Computed values

At the PBEsol on HSE06 geometries level, the beryllium-beryllium pair (Be<sub>C</sub>–Be<sub>C</sub>) in C [Fd-3m] (charge 0, spin 1, about C3v symmetry, nucleus: C with 3 C at 1.51 to 1.52 Å and 1 Be at 1.77 Å, with the most spin, mean of 3 alike) shows a ¹³C Fermi contact term a of 29.5 MHz, a dipolar part of the ¹³C hyperfine interaction, (A∥ − A<sub>iso</sub>)/2 of 13.7 MHz and a net unpaired spin inside the atomic Voronoi polyhedron of 0.233 electrons.
At the HSE06 level, iron at the silicon position (Fe<sub>Si</sub>) in 3C-SiC [F-43m] (3C polytype, charge +1, spin 1/2, about D2d symmetry, nucleus: C with 4 Si at 1.89 Å, 4.74 Å from the atom with the most spin, mean of 8 alike) (remark: the ground state is unsure; may be spin-contaminated) shows a ¹³C Fermi contact term a of -2.04 MHz, a dipolar part of the ¹³C hyperfine interaction, (A∥ − A<sub>iso</sub>)/2 of -1.15 MHz, a net unpaired spin inside the atomic Voronoi polyhedron of -0.012 electrons, a site-projected net spin of s character (PAW sphere) of -0.001 electrons and a net p-electron spin within the atom's projector augmented-wave sphere of -0.008 electrons.